Computed values

Compound  Symmetry  System  Method  Result
monoclinic Ga1 N6 Sc4 Y1  No. 10  O_{N} (site 2 of 4), 1/12 substitution  GGA-PBEsol  unit-cell edge length a 5.520 Å; b-axis length 3.169 Å; c-axis lattice parameter 7.846 Å; average bond length at the dopant site (6 nearest neighbors) 2.324 Å; relative change in volume per atom -0.254 %
ZrTi2N3  P-3m1  Bi substituting for Zr, 1 in 4  r2SCAN meta-GGA  unit-cell edge length a 3.122 Å; c-axis lattice parameter 7.627 Å; average bond length at the dopant site (6 nearest neighbors) 2.368 Å; relative change in volume per atom 3.339 %